Calculated properties

## lead manganese chloride PbMn2Cl6 [P-31m]
r²SCAN results
volume: 25.6 Å³ per atom